[PBEsol + Boltzmann transport] InMgLi2 (Fm-3m, cubic) (remark: the same calculation in r2SCAN missed its lab check): electron mean free path at 295 K, as ρλ over the phonon-limited resistivity = 12.6 nm, current-weighted electron mean free path at 295 K = 13.3 nm
[PBEsol + Boltzmann transport] Pd2LuSi2 (I4/mmm, tetragonal) (remark: the same calculation in r2SCAN missed its lab check): electron mean free path at 295 K, as ρλ over the phonon-limited resistivity (along a) = 6.11 nm, electron mean free path at 295 K, as ρλ over the phonon-limited resistivity (along c) = 7.64 nm, current-weighted electron mean free path at 295 K (along a) = 7.27 nm, current-weighted electron mean free path at 295 K (along c) = 8.33 nm
[PBEsol + Boltzmann transport] hcp Mg (P63/mmc): electron mean free path at 295 K, as ρλ over the phonon-limited resistivity (along a) = 24.7 nm, electron mean free path at 295 K, as ρλ over the phonon-limited resistivity (along c) = 26.4 nm, current-weighted electron mean free path at 295 K (along a) = 26.2 nm, current-weighted electron mean free path at 295 K (along c) = 27.6 nm
[PBEsol + Boltzmann transport] half-Heusler ZnNiSb (remark: the same calculation in r2SCAN missed its lab check): electron mean free path at 295 K, as ρλ over the phonon-limited resistivity = 12.8 nm, current-weighted electron mean free path at 295 K = 13.4 nm
[r²SCAN with spin–orbit coupling + Boltzmann transport] LiBi (P4/mmm) (remark: the same calculation in r2SCAN missed its lab check): electron mean free path at 295 K, as ρλ over the phonon-limited resistivity (along a) = 7.02 nm, electron mean free path at 295 K, as ρλ over the phonon-limited resistivity (along c) = 5.32 nm, current-weighted electron mean free path at 295 K (along a) = 7.25 nm, current-weighted electron mean free path at 295 K (along c) = 5.98 nm
[RPBE + Boltzmann transport] D022 Al3Ta (I4/mmm), D022 structure (remark: the same calculation in r2SCAN missed its lab check): electron mean free path at 295 K, as ρλ over the phonon-limited resistivity (along a) = 23.1 nm, electron mean free path at 295 K, as ρλ over the phonon-limited resistivity (along c) = 16.4 nm, current-weighted electron mean free path at 295 K (along a) = 30.1 nm, current-weighted electron mean free path at 295 K (along c) = 22.9 nm
[PBEsol + Boltzmann transport] eta2-AlCu (remark: the same calculation in r2SCAN missed its lab check): electron mean free path at 295 K, as ρλ over the phonon-limited resistivity (xx, along a) = 25.7 nm, electron mean free path at 295 K, as ρλ over the phonon-limited resistivity (yy, along b) = 27.5 nm, electron mean free path at 295 K, as ρλ over the phonon-limited resistivity (zz) = 24.8 nm, current-weighted electron mean free path at 295 K (xx, along a) = 27.6 nm, current-weighted electron mean free path at 295 K (yy, along b) = 28.4 nm, current-weighted electron mean free path at 295 K (zz) = 26.6 nm
[r²SCAN + Boltzmann transport] α-ThSi2-type LaSi2 (remark: this method missed its lab check): electron mean free path at 295 K, as ρλ over the phonon-limited resistivity (along a) = 6.23 nm, electron mean free path at 295 K, as ρλ over the phonon-limited resistivity (along c) = 6.39 nm, current-weighted electron mean free path at 295 K (along a) = 6.95 nm, current-weighted electron mean free path at 295 K (along c) = 6.89 nm
[RPBE + Boltzmann transport] Pd5MgP (P4/mmm, tetragonal) (remark: the same calculation in r2SCAN missed its lab check): electron mean free path at 295 K, as ρλ over the phonon-limited resistivity (along a) = 15.7 nm, electron mean free path at 295 K, as ρλ over the phonon-limited resistivity (along c) = 14.7 nm, current-weighted electron mean free path at 295 K (along a) = 17.5 nm, current-weighted electron mean free path at 295 K (along c) = 15.8 nm
[r²SCAN + Boltzmann transport] hexagonal Laves phase Os2Sc (remark: this method missed its lab check; the mean free path is too short for Boltzmann transport to be reliable): electron mean free path at 295 K, as ρλ over the phonon-limited resistivity (along a) = 1.67 nm, electron mean free path at 295 K, as ρλ over the phonon-limited resistivity (along c) = 1.66 nm, current-weighted electron mean free path at 295 K (along a) = 1.97 nm, current-weighted electron mean free path at 295 K (along c) = 1.90 nm
[r²SCAN with spin–orbit coupling + Boltzmann transport] In3Pd2 (P-3m1, trigonal) (remark: the same calculation in r2SCAN missed its lab check): electron mean free path at 295 K, as ρλ over the phonon-limited resistivity (along a) = 17.0 nm, electron mean free path at 295 K, as ρλ over the phonon-limited resistivity (along c) = 16.4 nm, current-weighted electron mean free path at 295 K (along a) = 17.9 nm, current-weighted electron mean free path at 295 K (along c) = 17.0 nm
[PBEsol + Boltzmann transport] Cu2As (P4/nmm) (remark: the same calculation in r2SCAN missed its lab check): electron mean free path at 295 K, as ρλ over the phonon-limited resistivity (along a) = 7.91 nm, electron mean free path at 295 K, as ρλ over the phonon-limited resistivity (along c) = 7.94 nm, current-weighted electron mean free path at 295 K (along a) = 8.37 nm, current-weighted electron mean free path at 295 K (along c) = 8.18 nm
[PBEsol + Boltzmann transport] hcp Ca: electron mean free path at 295 K, as ρλ over the phonon-limited resistivity (along a) = 28.6 nm, electron mean free path at 295 K, as ρλ over the phonon-limited resistivity (along c) = 20.8 nm, current-weighted electron mean free path at 295 K (along a) = 32.6 nm, current-weighted electron mean free path at 295 K (along c) = 23.4 nm
[RPBE + Boltzmann transport] hexagonal close-packed Ti (remark: the lattice has imaginary phonons at 295 K in one or more functionals; the mean free path is too short for Boltzmann transport to be reliable): electron mean free path at 295 K, as ρλ over the phonon-limited resistivity (along a) = 2.84 nm, electron mean free path at 295 K, as ρλ over the phonon-limited resistivity (along c) = 2.29 nm, current-weighted electron mean free path at 295 K (along a) = 3.12 nm, current-weighted electron mean free path at 295 K (along c) = 2.74 nm
[PBEsol + Boltzmann transport] epsilon-Ti2N (P42/mnm) (remark: the same calculation in r2SCAN missed its lab check): electron mean free path at 295 K, as ρλ over the phonon-limited resistivity (along a) = 6.16 nm, electron mean free path at 295 K, as ρλ over the phonon-limited resistivity (along c) = 6.32 nm, current-weighted electron mean free path at 295 K (along a) = 6.57 nm, current-weighted electron mean free path at 295 K (along c) = 6.72 nm
[r²SCAN with spin–orbit coupling + Boltzmann transport] ZrSi2-type HfSi2 (remark: the same calculation in r2SCAN missed its lab check): electron mean free path at 295 K, as ρλ over the phonon-limited resistivity (along a) = 13.2 nm, electron mean free path at 295 K, as ρλ over the phonon-limited resistivity (along b) = 10.4 nm, electron mean free path at 295 K, as ρλ over the phonon-limited resistivity (along c) = 13.2 nm, current-weighted electron mean free path at 295 K (along a) = 14.9 nm, current-weighted electron mean free path at 295 K (along b) = 11.3 nm, current-weighted electron mean free path at 295 K (along c) = 14.6 nm
[r²SCAN + Boltzmann transport] ε-InNi (remark: this method missed its lab check): electron mean free path at 295 K, as ρλ over the phonon-limited resistivity (along a) = 13.3 nm, electron mean free path at 295 K, as ρλ over the phonon-limited resistivity (along c) = 17.6 nm, current-weighted electron mean free path at 295 K (along a) = 16.2 nm, current-weighted electron mean free path at 295 K (along c) = 18.9 nm
[PBEsol + Boltzmann transport] L10 ZnPd (P4/mmm, tetragonal) (remark: the same calculation in r2SCAN missed its lab check): electron mean free path at 295 K, as ρλ over the phonon-limited resistivity (along a) = 31.5 nm, electron mean free path at 295 K, as ρλ over the phonon-limited resistivity (along c) = 29.0 nm, current-weighted electron mean free path at 295 K (along a) = 34.2 nm, current-weighted electron mean free path at 295 K (along c) = 31.9 nm
[r²SCAN + Boltzmann transport] C15 Be2Cu (remark: this method missed its lab check): electron mean free path at 295 K, as ρλ over the phonon-limited resistivity = 28.3 nm, current-weighted electron mean free path at 295 K = 30.8 nm
[RPBE + Boltzmann transport] epsilon1-Cu3Ge (Pmmn), with the a axis shorter than b (remark: the same calculation in r2SCAN missed its lab check): electron mean free path at 295 K, as ρλ over the phonon-limited resistivity (along a) = 11.8 nm, electron mean free path at 295 K, as ρλ over the phonon-limited resistivity (along b) = 10.4 nm, electron mean free path at 295 K, as ρλ over the phonon-limited resistivity (along c) = 10.2 nm, current-weighted electron mean free path at 295 K (along a) = 12.2 nm, current-weighted electron mean free path at 295 K (along b) = 10.7 nm, current-weighted electron mean free path at 295 K (along c) = 10.7 nm
[r²SCAN with spin–orbit coupling + Boltzmann transport] D023 ZrAl3 (I4/mmm, tetragonal), D023 structure (remark: the same calculation in r2SCAN missed its lab check): electron mean free path at 295 K, as ρλ over the phonon-limited resistivity (along a) = 19.4 nm, electron mean free path at 295 K, as ρλ over the phonon-limited resistivity (along c) = 18.4 nm, current-weighted electron mean free path at 295 K (along a) = 20.4 nm, current-weighted electron mean free path at 295 K (along c) = 19.7 nm
[RPBE + Boltzmann transport] Al3Ru2 (I4/mmm, tetragonal) (remark: the same calculation in r2SCAN missed its lab check): electron mean free path at 295 K, as ρλ over the phonon-limited resistivity (along a) = 19.6 nm, electron mean free path at 295 K, as ρλ over the phonon-limited resistivity (along c) = 12.9 nm, current-weighted electron mean free path at 295 K (along a) = 24.5 nm, current-weighted electron mean free path at 295 K (along c) = 13.2 nm
[r²SCAN with spin–orbit coupling + Boltzmann transport] Ag: electron mean free path at 295 K, as ρλ over the phonon-limited resistivity = 48.6 nm, current-weighted electron mean free path at 295 K = 50.0 nm
[PBEsol + Boltzmann transport] L12 Rh3V (remark: the same calculation in r2SCAN missed its lab check): electron mean free path at 295 K, as ρλ over the phonon-limited resistivity = 8.88 nm, current-weighted electron mean free path at 295 K = 10.3 nm
[r²SCAN with spin–orbit coupling + Boltzmann transport] CaCu5-type Cu5La (remark: the same calculation in r2SCAN missed its lab check; the phonons aren't converged): electron mean free path at 295 K, as ρλ over the phonon-limited resistivity (along a) = 4.08 nm, electron mean free path at 295 K, as ρλ over the phonon-limited resistivity (along c) = 4.39 nm, current-weighted electron mean free path at 295 K (along a) = 4.97 nm, current-weighted electron mean free path at 295 K (along c) = 4.89 nm
[RPBE + Boltzmann transport] Re3N (P-6m2, hexagonal) (remark: the same calculation in r2SCAN missed its lab check): electron mean free path at 295 K, as ρλ over the phonon-limited resistivity (along a) = 5.82 nm, electron mean free path at 295 K, as ρλ over the phonon-limited resistivity (along c) = 5.49 nm, current-weighted electron mean free path at 295 K (along a) = 6.34 nm, current-weighted electron mean free path at 295 K (along c) = 5.71 nm
[r²SCAN with spin–orbit coupling + Boltzmann transport] Rh3LuB2 (P6/mmm, hexagonal) (remark: the same calculation in r2SCAN missed its lab check; the mean free path is too short for Boltzmann transport to be reliable): electron mean free path at 295 K, as ρλ over the phonon-limited resistivity (along a) = 3.51 nm, electron mean free path at 295 K, as ρλ over the phonon-limited resistivity (along c) = 3.63 nm, current-weighted electron mean free path at 295 K (along a) = 4.62 nm, current-weighted electron mean free path at 295 K (along c) = 4.70 nm
[r²SCAN with spin–orbit coupling + Boltzmann transport] Cu3Au-type Cu3Pt (remark: the same calculation in r2SCAN missed its lab check): electron mean free path at 295 K, as ρλ over the phonon-limited resistivity = 21.9 nm, current-weighted electron mean free path at 295 K = 25.4 nm
[RPBE + Boltzmann transport] TiAl2 (Cmmm, orthorhombic), with the a axis shorter than b (remark: the same calculation in r2SCAN missed its lab check): electron mean free path at 295 K, as ρλ over the phonon-limited resistivity (along a) = 9.96 nm, electron mean free path at 295 K, as ρλ over the phonon-limited resistivity (along b) = 9.99 nm, electron mean free path at 295 K, as ρλ over the phonon-limited resistivity (along c) = 9.59 nm, current-weighted electron mean free path at 295 K (along a) = 10.7 nm, current-weighted electron mean free path at 295 K (along b) = 10.7 nm, current-weighted electron mean free path at 295 K (along c) = 10.4 nm
[r²SCAN + Boltzmann transport] theta-CuGa2 (P4/mmm) (remark: this method missed its lab check): electron mean free path at 295 K, as ρλ over the phonon-limited resistivity (along a) = 14.0 nm, electron mean free path at 295 K, as ρλ over the phonon-limited resistivity (along c) = 14.1 nm, current-weighted electron mean free path at 295 K (along a) = 14.6 nm, current-weighted electron mean free path at 295 K (along c) = 14.3 nm
[RPBE + Boltzmann transport] Ru2Si (Pnma) (remark: the same calculation in r2SCAN missed its lab check; the mean free path is too short for Boltzmann transport to be reliable): electron mean free path at 295 K, as ρλ over the phonon-limited resistivity (along a) = 2.59 nm, electron mean free path at 295 K, as ρλ over the phonon-limited resistivity (along b) = 3.28 nm, electron mean free path at 295 K, as ρλ over the phonon-limited resistivity (along c) = 2.86 nm, current-weighted electron mean free path at 295 K (along a) = 3.01 nm, current-weighted electron mean free path at 295 K (along b) = 3.82 nm, current-weighted electron mean free path at 295 K (along c) = 3.26 nm
[r²SCAN with spin–orbit coupling + Boltzmann transport] InPd3 (Pm-3m, cubic) (remark: the same calculation in r2SCAN missed its lab check): electron mean free path at 295 K, as ρλ over the phonon-limited resistivity = 9.54 nm, current-weighted electron mean free path at 295 K = 12.2 nm